First-principles data

reactant complex of the gas-phase ligand exchange B(CH3)3 + SiH3N(CH3)2 → B(CH3)2(N(CH3)2) + SiH3CH3, multiplicity: singlet; ωB97X-D3(BJ); r_B–C (bond cleaved in the reaction) 1.63 angstrom; Mayer bond order of the reaction's scissile B–C bond 1.18; r_Si–N (bond cleaved in the reaction) 1.80 angstrom; Mayer bond order of the reaction's scissile Si–N bond 0.88; B–N distance (bond formed in the reaction) 1.74 angstrom; Mayer bond order (MBO) of the B–N bond created during the reaction 0.57
the transition state of the gas-phase ligand exchange Ti(CH3)2Cp2 + BH3 → TiH(CH3)Cp2 + BH2CH3, singlet path; ωB97X-D3(BJ); r(B–C) for the bond being formed 2.27 angstrom; Mayer bond order of the forming B-C bond 0.23
BH₂CH₃ + H₂ → BH₃ + CH₄ TS (protolysis, gas phase), singlet PES; ωB97X-D3(BJ); d(B–C) of the breaking bond 1.77 angstrom; B-C Mayer bond order (breaking bond) 0.70; r_H–H (bond being broken) 1.11 angstrom; Mayer bond order of the breaking H-H bond 0.34; r(B–H) for the bond being formed 1.28 angstrom; Mayer bond order of the forming B-H bond 0.57
the transition state of the gas-phase insertion B(CH3)3 + GeH2 → CH3B(CH3)GeH2CH3, singlet path, step 2 of 2; ωB97X-D3(BJ); r_B–C (bond cleaved in the reaction) 1.74 angstrom; Mayer bond order of the reaction's scissile B–C bond 0.82; B–Ge distance (bond formed in the reaction) 2.03 angstrom; Mayer bond order (MBO) of the B–Ge bond created during the reaction 0.84; Ge–C distance (bond formed in the reaction) 2.28 angstrom; Mayer bond order (MBO) of the Ge–C bond created during the reaction 0.41